compound; symmetry; functional; remark; net spin moment [μ_B/atom]
MgMnNi4Au2N2; I4/mmm; HSE06 hybrid DFT; not the ground state; 0.55